Calculated properties

Task: estimate the SevenNet-0 (machine-learned potential) result for SrNiPdGaSi in Pma2 (2 + 2 superlattice).
Answer: volume 18 Å^3/atom

Task: estimate the GGA-PBEsol result for SrMg2As2 in I4/mmm.
Answer: volume 24 Å^3/atom

Task: estimate the PBEsol+D3 result for Cd4MgHgSe4Te2 in Pmn21 (2 + 2 superlattice).
Answer: volume 29 Å^3/atom

Task: estimate the GGA-PBEsol result for NbRuCo in P63/mmc.
Answer: volume 13 Å^3/atom

Task: estimate the GGA-PBEsol result for ordered V2In0.5Ga0.5C in P-3m1 (2 + 2 superlattice).
Answer: volume 12 Å^3/atom

Q: What does HSEsol give for Ag2In in Cmcm?
A: The volume is 18 Å^3/atom.

Q: What does BEEF-vdW give for RhAl2Cu2 in P4/n (2 + 2 superlattice)?
A: The volume is 14 Å^3/atom.

Q: What does PET-OMat-S (machine-learned potential) give for Mn2Co4AlGe in P4/nmm (2 + 2 superlattice)?
A: The volume is 12 Å^3/atom.

Q: What does GGA-PBEsol give for Fe2CuCo2NiCdGa in Pmm2 (1 + 1 superlattice)?
A: The volume is 12 Å^3/atom.

Task: estimate the r²SCAN result for In2Au4BiSb in Amm2 (2 + 2 superlattice).
Answer: volume 22 Å^3/atom

Task: estimate the HSE result for BaCaZrPbO6 in Cm (1 + 1 superlattice).
Answer: volume 14 Å^3/atom

Q: What does PET-OMat-S (machine-learned potential) give for D023 TiAl3?
A: The volume is 16 Å^3/atom.

Q: What does PET-OMat-S (machine-learned potential) give for Fe4InGa in P-3m1 (2 + 2 superlattice)?
A: The volume is 14 Å^3/atom.

Q: What does GGA-PBEsol give for ordered CaMgTa0.5Nb0.5N3 in C2 (1 + 1 superlattice)?
A: The volume is 14 Å^3/atom.

Task: estimate the PET-OMAD-S (machine-learned potential) result for Pb4Cd2Se3S3 in Pmmn (2 + 2 superlattice).
Answer: volume 25 Å^3/atom

Task: estimate the PET-OMat-S (machine-learned potential) result for Zr3SiB in Cmcm.
Answer: volume 18 Å^3/atom